DFT results

At the evGW@r2SCAN level, rorisite (CaFCl) (+1.2% (001) biaxial strain) shows a calculated min. direct gap of 10.17 eV.

According to r2SCAN+D3(BJ), monoclinic C₁₀H₁₆N₄O₄ [P2₁/c] (at 2 GPa) has a calculated min. direct gap of 3.509 eV.